Simulation summary

NbSiC₂ (space group R3m) by DFT (PBEsol) => DOS near E_F (about ±0.2 eV) 0.458 states/eV per atom, average electron speed at the Fermi level 3.427 10⁵ m/s
VSSe (space group P-6m2), -1% biaxial strain in the (0001) plane by LDA (VWN) => DOS near E_F (about ±0.2 eV) 1.008 states/eV per atom, largest atomic spin magnetic moment 0.001 μ_B
Si4C3Ge (space group P-43m) by DFT-LDA (remark: doubtful) => DOS near E_F (about ±0.2 eV) 0.098 states/eV per atom
NiAs-type SnCu (space group P63/mmc) by DFT (PBEsol) => DOS near E_F (about ±0.2 eV) 0.327 states/eV per atom, average electron speed at the Fermi level 11.64 10⁵ m/s
ordered In₀.₅Ga₀.₅As₀.₅Sb₀.₅ (space group R3m), (0001) in-plane biaxial strain of -4.5% by DFT (PBE) => DOS near E_F (about ±0.2 eV) 0.169 states/eV per atom, average electron speed at the Fermi level 4.580 10⁵ m/s, strain energy E_s 35.95 meV per atom, mean biaxial stress (tension positive) -4.329 GPa
ZrSiGe₂ (space group P3m1) by DFT (PBE) => DOS near E_F (about ±0.2 eV) 0.665 states/eV per atom
ordered Hf₀.₅Ti₀.₅Te₂ (space group Cmmm) by DFT-LDA => DOS near E_F (about ±0.2 eV) 0.321 states/eV per atom
VOTe (space group Pmn2₁) by r2SCAN+rVV10 => DOS near E_F (about ±0.2 eV) 0.481 states/eV per atom, spin polarisation in the vicinity of the Fermi level 52.51 %, largest atomic spin magnetic moment 1.959 μ_B
HfTi4N5 (space group C2/m) by DFT (PBE) => DOS near E_F (about ±0.2 eV) 0.404 states/eV per atom
Zn2CuGeO4 (space group R3m) by DFT (r2SCAN) => DOS near E_F (about ±0.2 eV) 0.422 states/eV per atom
ordered Hf₀.₅Zr₀.₅ (space group P-6m2), under 3 GPa pressure by DFT (PBE) => DOS near E_F (about ±0.2 eV) 0.894 states/eV per atom, average electron speed at the Fermi level 3.103 10⁵ m/s
TeSe (space group P4/mmm), [110] axis strained uniaxially by -2.25% by PBEsol+SOC => DOS near E_F (about ±0.2 eV) 0.539 states/eV per atom, average electron speed at the Fermi level 13.40 10⁵ m/s, uniaxial stress (tension positive) -2.344 GPa
HfNb₂Si₃ (space group Cmmm) by PW91 => DOS near E_F (about ±0.2 eV) 0.495 states/eV per atom
PtPdNi₂Si₄ (space group Pm) by DFT (PBE) => DOS near E_F (about ±0.2 eV) 0.286 states/eV per atom
CPb₃ (space group P-4m2) by DFT (PBE) => DOS near E_F (about ±0.2 eV) 0.512 states/eV per atom, average electron speed at the Fermi level 6.609 10⁵ m/s
InLiO (space group P4/mmm), (001) in-plane biaxial strain of -1.5% by DFT (PBEsol) => DOS near E_F (about ±0.2 eV) 0.148 states/eV per atom, strain energy E_s 3.492 meV per atom, mean biaxial stress (tension positive) -2.595 GPa